First-principles data

compound; symmetry; system; theory; remark; result
the reaction MoF6* → MoF5* + F* on Si-terminated tetragonal MoSi2(112) precovered with 6.5 CH3 per nm²; -; 1.24 nm² cell; harmonic transition-state theory on rev-vdW-DF2; "this method missed its lab check on clean surfaces' barriers; the surface itself rearranges; the layer rearranges into a higher form than its reference, and a lower one may exist; the layer has a lower arrangement that the search missed; the saddle has no imaginary mode on a rigid slab; may include a further rebuilding of the surface; the saddle is mainly another motion than the bond's breaking; may be too fast, as any rise to the separated fragments isn't counted"; "base-10 logarithm of the forward reaction rate constant in s⁻¹ at 200 °C 5.6; base-10 logarithm of the forward reaction rate constant in s⁻¹ at 300 °C 6.8; base-10 logarithm of the forward reaction rate constant in s⁻¹ at 400 °C 7.6"
Cl(ads) on Al3Ti(110) (Al termination, Al(CH3) precoverage 5.7 nm⁻²); -; periodic surface cell of 1.4 square nanometres; r2SCAN+rVV10//rev-vdW-DF2; "the same calculation in rev-vdW-DF2 missed its lab check on clean surfaces; an adsorbed state may be short-lived; the layer has a lower arrangement that the search missed; the search may have missed a lower arrangement of the layer"; "surface binding energy of the adsorbate, E_b (negative if bound) -3.65 eV; change in adsorbate binding energy from the clean surface (positive = weakened, negative = strengthened) 0.09 eV"
amorphous In-Zn oxide (In:Zn = 1:5); -; "O atom (bonded to 1 In and 3 Zn; 3.16 Å from the defect) at an O vacancy (charge 0; the missing O was bonded to 1 In and 3 Zn; nearest metals Zn at 1.6 Å, Zn at 2.1 Å, Zn at 2.3 Å, In at 2.6 Å and Zn at 3.3 Å)"; r²SCAN; "not checked against measurements; a learned potential made the glass; with the core hole its sign may differ"; "O 1s XPS binding energy shift (initial-state approximation) referenced to the mean of all O sites in the defect-free film 0.15 eV; initial-state O 1s core-level binding energy shift relative to the same atom in the defect-free structure 0.18 eV"
solid La2(C4H14NSi2)6 (C4H14NSi2 has SMILES C[SiH](C)[N-][SiH](C)C); -; molecular crystal, space group P-1, 2 formula units per primitive cell; rev-vdW-DF2; "this method missed its lab check on differences between like compounds; melting and decomposition are ignored; this method overstates metal-organics' vapor pressures, on average over tenfold; this functional's sublimation energies depend on the pseudopotentials"; "log10 of the 25 °C saturation vapor pressure in Pa -6.8; log10 of the 100 °C saturation vapor pressure in Pa -0.8; log10 of the 150 °C saturation vapor pressure in Pa 2.0; log10 of the 200 °C saturation vapor pressure in Pa 4.2"
zinc-blende cadmium telluride; -; H_i–V_Te pair, charge state -1; r²SCAN; such values missed their lab check, which had only other elements; "initial-state Cd 3d core-level shift (CLS) in binding energy vs. pristine bulk, mean over 2 atoms 2.2 Å from the defect centre -0.15 eV; initial-state Cd 3d core-level shift (CLS) in binding energy vs. pristine bulk, mean over 2 atoms 2.8 Å from the defect centre -0.57 eV; initial-state Te 3d core-level shift (CLS) in binding energy vs. pristine bulk, mean over 4 atoms 4.2 Å from the defect centre -0.24 eV; initial-state Te 3d core-level binding energy shift relative to the pristine crystal, averaged over 2 atoms at 4.3 Å from the defect center (lower value of 2 inequivalent site types at that distance) -0.29 eV; initial-state Te 3d core-level binding energy shift relative to the pristine crystal for an atom 4.3 Å from the defect center (higher value of 2 inequivalent site types at that distance) -0.16 eV; Te 3d XPS binding energy shift from the pristine host (initial-state approximation, one atom 4.4 Å away from the defect center) -0.16 eV"
Si dangling bond (backed by three O) with As in place of the Si near the interface of SiO2 on Si0.75Ge0.25(110) strained to Si; -; d_int = 4.3 Å (in a-SiO2, from interface #2); HISS; "one site in one model; not checked against measurements"; passivation reaction energy (negative if exothermic) exchanging atoms with grey As and Si (Fermi level at mid-gap of Si0.75Ge0.25) 2.11 eV
OsAl; Pm-3m; point defect He_i, ground-state configuration, He adjacent to 2 Os and 4 Al; r²SCAN; -; "lowest of the three local vibrational mode energies of He (host atoms fixed) 54 meV; He LVM energy (middle of 3 modes, fixed host) 54 meV; highest vibrational mode energy ħω of He (host atoms fixed) 78 meV"
diffusion of the pair of substitutional P and a vacancy on Al sites along the Σ5 (310)[001] symmetric tilt grain boundary in CsCl-type IrAl; -; -; RPBE; not checked against measurements; activation energy for migration along [001] 1.40 eV